With RPBE//rev-vdW-DF2, we obtain for Co(PF₂)(PF₃)₂ on the mixed aluminum/cobalt-terminated CoAl (110) surface (remark: the same calculation in rev-vdW-DF2 missed its lab check; the program warned about an electronic state) a formation energy relative to Co(s), HF(g), PH₃(g) and H₂(g) of -4.81 eV. Calculations on the gas-phase conversion of BCl₃ to BCl₂SiCl₃ via silylation by Si₂Cl₆ with release of SiCl₄ with transition-state theory with Eckart tunneling on ωB97M-V//ωB97X-D3(BJ) (remark: not checked against measurements) yield a decadic logarithm of the fraction of reactive collisions in the infinite-pressure limit at 100 °C of -39.5, a decadic logarithm of the fraction of reactive collisions in the infinite-pressure limit at 200 °C of -32.4, a decadic logarithm of the fraction of reactive collisions in the infinite-pressure limit at 300 °C of -27.7 and a decadic logarithm of the fraction of reactive collisions in the infinite-pressure limit at 400 °C of -24.4. With ωB97M-V//ωB97X-D3(BJ), we obtain for gaseous SF4 (name: sulfur tetrafluoride) (remark: not checked against measurements) a vertical ionisation energy (VIE) of 12.74 eV and a first VDE of the corresponding monoanion of 4.06 eV. With DFT-PBEsol, we obtain for the polar Pca2₁ phase of Hf₀.₅Zr₀.₅O₂ with 12.5 cat.% Ce (fully relaxed, one Hf₁₄Zr₁₄Ce₄O₆₄ special quasirandom structure (SQS), single-domain, x_1 along the long axis and x_3 along P, with P referenced to fluorite) (remark: not checked against measurements) an elastic tensor component C11 of 350 GPa, an elastic tensor component C22 of 374 GPa, an elastic tensor component C33 of 367 GPa, an elastic tensor component C23 of 134 GPa, an elastic tensor component C13 of 121 GPa and an elastic tensor component C12 of 146 GPa. Calculations on an In atom (neighbours O at 2.05, 2.06, 2.10 and 2.11 Å; nearest metal Zn at 3.07 Å; 2.53 Å from the defect) at an O vacancy (charge +2; the missing O was bonded to 1 In, 1 Ga and 1 Zn; nearest metals Ga at 2.1 Å, In at 2.5 Å, Zn at 2.5 Å, In at 3.3 Å and Ga at 3.4 Å) in a-InGaZnO₄ at a low density of 4.75 g/cm³ with HSE06 ΔSCF on r²SCAN geometries (remark: not checked against measurements; a learned potential made the glass; without the cell's charged background, about 0.2 eV higher per unit of positive charge) yield a core-electron binding energy shift ΔCEBE of In 3d from the In mean in the defect-free film of 0.93 eV. With RPBE on r²SCAN geometries, we obtain for one impact of a neutral 15 eV Ar atom on Mo(110) without adsorbates (incidence: normal, aim offset: 0.1 Å from the highest Mo, impact parameters: 0.10 Å (Mo, top) and 1.47 Å (Mo, 2.1 Å below top), slab: 0 K, frame: max. force on projectile) (remark: not checked against measurements; one trajectory, not a mean) a relative potential energy (reference: substrate at rest, projectile far from the surface) of 11.94 eV. With ωB97M-V//ωB97X-D3(BJ), we obtain for the gas-phase ion-pair formation e⁻ + MnCp(NH2) → MnCp⁺ + NH2⁻ + e⁻ (remark: not checked against measurements) a minimum energy thermochemically required for the reaction at 0 K of 9.33 eV. Calculations on a 2-atom Ru cluster on α-cristobalite SiO2(101) with 4.9 NH2 per nm² (unreacted with the surface) with DFT-PBEsol (remark: the same calculation in r2SCAN+rVV10 missed its lab check; the surface is metastable, as it has a lower form) yield an energy of the heaped or upright form less the flat-lying form of 0.62 eV. With RPBE at r²SCAN's lattice, we obtain for substitutional sulfur on the oxygen site adjacent to a hydrogen interstitial defect in monoclinic HfO₂ (charge +3, at a 3-fold site of O, C1 symmetry, local vibrational mode: the highest of 2, mainly a stretch of O-H) a vibrational frequency in the harmonic approximation of 3433 cm-1. Calculations on cyclo-C(CHC)CHCHCHCHCH adsorbed on Ru(10-11) with RPBE//rev-vdW-DF2 (remark: the same calculation in rev-vdW-DF2 missed its lab check) yield an E_f (vs. CH₄(g), H₂(g)) of 8.65 eV. With detailed balance with unit sticking on rev-vdW-DF2, we obtain for Si₃H₈ adsorbed on the silicon-terminated (021) face of the C49 polymorph of TiSi₂ (a axis shortest, b axis longest) (remark: this method missed its lab check on binding energies; an adsorbate has partly split) a log10(k_des/s⁻¹) at 200 °C of 7.6, a log10(k_des/s⁻¹) at 300 °C of 9.4 and a log10(k_des/s⁻¹) at 400 °C of 10.7. With PBE0-D3(BJ)//ωB97X-D3(BJ), we obtain for gaseous AlMe(NEtMe) (name: (ethylmethylamido)(methyl)aluminium) (remark: not checked against measurements) a vertical ionisation energy (VIE) of 7.14 eV, an adiabatic ionisation energy of 5.91 eV, a vertical electron affinity (VEA) of 0.57 eV, an electron affinity E(optimized neutral) − E(optimized anion) of 0.91 eV and a first VDE of the corresponding monoanion of 1.16 eV. Calculations on LuNi₂Si₂ (lutetium nickel silicide) (I4/mmm) (r2SCAN-optimized geometry) with r²SCAN + spin-orbit coupling yield a mean Fermi velocity vF of 5.35 ×10⁵ m/s. Calculations on substitutional oxygen on the carbon site adjacent to an oxygen interstitial defect in 4H-SiC (P6₃mc) (4H polytype, charge 0, on the C site with 4 Si at 1.89 Å, atom: Si with 1 O at 1.62 Å and 3 C at 1.85 to 1.90 Å, 1.6 Å from the defect) with PBEsol ΔSCF on r²SCAN geometries (remark: such values missed their lab check; the frozen core may make Si's shifts 10 to 20% too large) yield a Si 2p binding energy shift with respect to the corresponding site in the pristine bulk of 0.43 eV and a Si 2p core-level shift with respect to the site-averaged pristine bulk value of 0.41 eV. With r²SCAN+rVV10, we obtain for Gd-substituted wurtzite AlN (8.33% cation-site substitution) (film orientation (0001), +3% biaxial strain, Al₄₄Gd₄N₄₈ simulation cell, one quasi-random structure) (remark: not checked against measurements) a static dielectric constant in the c-plane, strain-clamped of 9.18 and a low-frequency dielectric constant for E ∥ c, clamped cell of 11.11. Calculations on the etch step (*Si)2(*SiCl)Si• + CF4(g) → (*Si)2(*SiCl)SiF + CF3(g) (the dangling bond taking F from CF4) on silicon (100) surface in the 2×1 reconstruction with one chlorine atom at each end of every dimer (1.18 nm² surface cell) with r²SCAN+rVV10 (remark: not checked against measurements) yield a ΔE_ads prior to reaction (< 0 when bound) of -0.17 eV, a ΔE_rxn with reactants and products at infinite separation of -0.24 eV, a reaction energy ΔEr (free reactants to adsorbed products, desorption excluded) of -0.43 eV and an E_des of the gaseous product of 0.19 eV. With PBE0-D3(BJ)/SMD//B3LYP-D4 with no outer waters, we obtain for the aqueous conversion of [Ru(HO2)(OH)4(H2O)]⁻ (octahedral, triplet, ligand bound by 1 O, protonated at O) to [Ru(O2)(OH)3(H2O)]⁻ (trigonal bipyramidal, singlet, ligand bound by 1 O) (balanced by liquid water; ligand, in any protonation state: peroxide) (remark: not checked against measurements) a standard ΔG at 25 °C of 13.0 kJ mol⁻¹. With HSE06 on r²SCAN geometries, we obtain for an O atom (bonded to 2 In and 1 Zn at 1.86 to 2.05 Å) in amorphous mixed oxide of indium, gallium and zinc in the atomic proportions 4:2:3 (non-defective cell, melt-quench realization 6) (remark: such values missed their lab check; a learned potential made the glass) a nuclear quadrupole coupling constant C_Q of ¹⁷O of 5.73 MHz. With HSE06 on r²SCAN geometries, we obtain for a Ga atom (bonded to 4 O; 2.80 Å from the defect) at interstitial H (charge -1; as a hydroxyl; nearest metals Ga at 2.4 Å, In at 2.6 Å, In at 2.6 Å, Ga at 2.8 Å and In at 2.9 Å) in indium gallium oxide (amorphous, 2 In per 1 Ga) (remark: such values missed their lab check; a learned potential made the glass; metals trap two of the electrons, and in HSE06 such forms are almost never as stable as charge +1) a ⁷¹Ga quadrupole coupling C_Q (eQV_zz/h) of 17.0 MHz. Calculations on an isolated neutral Mn–Zr atom pair (lowest-lying state found, unrestricted orbitals) with scalar-relativistic r²SCAN yield a twice the total spin projection (2S_z) at 1.2 Å of 1, a twice the total spin projection (2S_z) at 1.3 Å of 1, a twice the total spin projection (2S_z) at 1.4 Å of 1, a twice the total spin projection (2S_z) at 1.5 Å of 1 and a twice the total spin projection (2S_z) at 1.6 Å of 1. Calculations on the reactant complex of the gas-phase ligand exchange Ir(acac)(CO)2 + Al(CH3)2Cl → IrCl(CO)2 + Al(acac)(CH3)2 (singlet; acac: acetylacetonate) with ωB97X-D3(BJ) yield an interatomic distance R(Ir-O) for the bond cleaved during the reaction of 2.07 angstrom, a Mayer bond order of the Ir–O bond broken in the reaction of 0.72, an interatomic distance R(Al-Cl) for the bond cleaved during the reaction of 2.17 angstrom, a Mayer bond order of the Al–Cl bond broken in the reaction of 0.98, a r(Ir–Cl) for the bond made in the reaction of 3.54 angstrom and an Ir-Cl Mayer bond order (bond formed by the reaction) of 0.05. Calculations on the initial uptake of bis(ethylcyclopentadienyl)ruthenium after the inhibitor bis(dimethylamino)dimethylsilane (100 Pa; a full layer wherever it stays) on TiN(111), with a full layer of O in the places of the next N, and H on one O in three versus methylated amorphous SiO2 (a model of SiOCH), with 2.8 Si-CH3 and 1.4 OH per nm² (partial pressure of the precursor: 10 Pa) with transition-state theory on rev-vdW-DF2//r²SCAN+rVV10 (no better than guessing on published processes) (remark: this method missed its lab check on sticking probabilities; first steps on ideal surfaces, not a film's selectivity; one patch of a glass that a learned potential made; the slab may have a lower form; this approach missed its lab check on selectivity; uptake on SiOCH may be too high; uptake on oxidised TiN is rough) yield a decimal log of the ratio of uptake rates on oxidized TiN and on SiOCH at 150 °C of 10.0, a decimal log of the ratio of uptake rates on oxidized TiN and on SiOCH at 250 °C of 7.1 and a decimal log of the ratio of uptake rates on oxidized TiN and on SiOCH at 350 °C of 5.3. With DFT-r2SCAN, we obtain for CaNiGe₂ (calcium nickel germanide) (Cmcm) (r2SCAN cell and atomic positions, with b > a > c) a G/A (ballistic) across (111) of 0.599 ×10¹⁵ S/m². With PBE0-D3(BJ)//ωB97X-D3(BJ), we obtain for the gas-phase dissociative ionization e⁻ + Ru(CO)2(CNMe) → Ru(CO)2 + CNMe⁺ + 2 e⁻ (CNMe: methyl isocyanide) (remark: not checked against measurements) a minimum energy thermochemically required for the reaction at 0 K of 13.14 eV.